First-principles data

We ran r2SCAN on the (11-22) surface of Y5Ge3O in P63/mcm (ending in Y2Ge over 2 Ge) and found that its tensile surface stress averaged over directions is 1.1 N/m.

We ran r2SCAN on the (010) surface of In₂Ir₂PdSnY₃ in Amm2 (terminated by half a plane of YPdSn over In) and found that its tensile surface stress averaged over directions is 1.2 N/m.

We ran r2SCAN on the (0001) surface of Pt₂Si₃ in P6₃/mmc (terminated by Si over Pt) and found that its tensile surface stress averaged over directions is 0.5 N/m.

We ran r2SCAN on the (001) surface of AsMgPt₅ in P4/mmm (terminated by half a plane of As over 2 Pt) and found that its tensile surface stress averaged over directions is 1.8 N/m.

We ran r2SCAN on the (301̄) surface of Ca₄Ge₄In in C2/c (terminated by Ca over Ge) and found that its tensile surface stress averaged over directions is 0.4 N/m.

We ran r2SCAN on the (111̄) surface of Bi₂O₇Te₂ in C2/m (terminated by BiO₂ over Te) and found that its tensile surface stress averaged over directions is 0.6 N/m.

We ran r2SCAN on the (0001) surface of BiGaO₆Te in P312 (terminated by half a plane of Bi over 3 O) and found that its tensile surface stress averaged over directions is -0.5 N/m.

We ran r2SCAN on the (010) surface of Ca₂GeIn₂Sr in Cmcm (terminated by Sr over 2 Ca) and found that its tensile surface stress averaged over directions is 0.7 N/m.

When the (121) surface of BaMn4O8 in I4/m (ending in 3 O over Mn) is calculated with r2SCAN, the tensile surface stress averaged over directions is 1.9 N/m.

When the (101) surface of rutile O₂V (terminated by O over V) is calculated with r2SCAN, the tensile surface stress averaged over directions is -0.3 N/m.

We ran r2SCAN on the (110) surface of Sc3SiSe2 in C2/c (ending in half a plane of Sc over Se) and found that its tensile surface stress averaged over directions is 0.3 N/m.

When the (100) surface of cubic Laves phase Co₂Ta (terminated by half a plane of Ta over 2 Co) is calculated with r2SCAN, the tensile surface stress averaged over directions is 2.4 N/m.

We ran r²SCAN+rVV10 on the (101̄1) surface of rhombohedral AgSbTe₂ (terminated by half a plane of Sb over Te) and found that its tensile surface stress averaged over directions is 0.4 N/m.

When the (011) surface of BaMn3(PO4)3 in Imma (ending in half a plane of MnO4 over 2 Mn) is calculated with r2SCAN, the tensile surface stress averaged over directions is -0.5 N/m.

We ran r2SCAN on the (101) surface of Pt2AuAl in P4/mmm (ending in half a plane of Au over Pt) and found that its tensile surface stress averaged over directions is 2.0 N/m.

We ran r2SCAN on the (0001) surface of Zr6CO in P-31c (ending in half a plane of O over 3 Zr) and found that its tensile surface stress averaged over directions is 1.2 N/m.

We ran r2SCAN on the (001) surface of Ni₇Zr₂ in C2/m (terminated by 2 Ni over Zr) and found that its tensile surface stress averaged over directions is 2.1 N/m.

We ran r2SCAN on the (100) surface of LiMg2Tl in Fm-3m (ending in half a plane of Mg over LiTl) and found that its tensile surface stress averaged over directions is 0.9 N/m.

When the (110) surface of Ca₄Ir in I4₁/amd (terminated by 2 Ca over Ir) is calculated with r2SCAN, the tensile surface stress averaged over directions is 0.4 N/m.

When the (101̄0) surface of InMg₂ in P6̄2m (terminated by Mg over In, Mg and InMg2) is calculated with r2SCAN, the tensile surface stress averaged over directions is 1.6 N/m.

When the (101̄0) surface of Gd₂Tl in P6₃/mmc (terminated by half a plane of Gd over GdTl) is calculated with r2SCAN, the tensile surface stress averaged over directions is 0.8 N/m.

We ran r2SCAN on the (001) surface of ordered ZnSe₀.₂S₀.₈ in I4̄m2 (terminated by half a plane of Zn over S, Zn, S, Zn and Se) and found that its tensile surface stress averaged over directions is -0.4 N/m.

When the (100) surface of HfTe₃ in P2₁/m (terminated by Te over Te and Hf) is calculated with r²SCAN+rVV10, the tensile surface stress averaged over directions is -0.1 N/m.

When the (001) surface of Mn2Au5 in C2/m (ending in half a plane of Au over Au, Mn, Au, Au and Mn) is calculated with r2SCAN, the tensile surface stress averaged over directions is 1.9 N/m.

When the (011) surface of Ag2SiO3 in P212121 (ending in half a plane of Ag over Ag) is calculated with r2SCAN, the tensile surface stress averaged over directions is -0.7 N/m.

We ran r²SCAN+rVV10 on the (100) surface of ordered Cd₀.₂₅Zn₀.₇₅Te in P4̄3m (terminated by half a plane of Zn over 2 Te) and found that its tensile surface stress averaged over directions is -0.1 N/m.

We ran r²SCAN+rVV10 on the (100) surface of AgAuBaBi₂ in P2₁/m (terminated by Au over Ba) and found that its tensile surface stress averaged over directions is 0.8 N/m.

When the (101̄4) surface of P₂Se₆Zn₂ in R3̄ (terminated by Se (out of ZnSe₂) over ZnSe (out of ZnSe₂) and P) is calculated with r²SCAN+rVV10, the tensile surface stress averaged over directions is 0.3 N/m.

We ran r2SCAN on the (103) surface of V2Ru in I4/mmm (ending in V2Ru over V2Ru) and found that its tensile surface stress averaged over directions is 3.1 N/m.

When the (010) surface of Ba2CrO4 in P21/c (ending in half a plane of Ba2O2 over Ba, pattern: 1 of 2 that end so) is calculated with r²SCAN+U, the tensile surface stress averaged over directions is 0.6 N/m.

We ran r2SCAN on the (010) surface of Mg₅Rh₆Y in Cmmm (terminated by Mg₂Rh₂ over YMgRh₂) and found that its tensile surface stress averaged over directions is 1.2 N/m.

We ran r2SCAN on the (100) surface of Au₄La₃Zn₄ in Immm (terminated by Au4La3Zn4 over Au4La3Zn4) and found that its tensile surface stress averaged over directions is 0.7 N/m.